Task: estimate the DFT (PBEsol) result for InAl2Cu3Y3 (space group Amm2, orthorhombic) (remark: doubtful: the reference from which the result counts may be unsound).
Answer: E_mix (ref. YCuIn and YCuAl, both P-62m) 1.286 meV/atom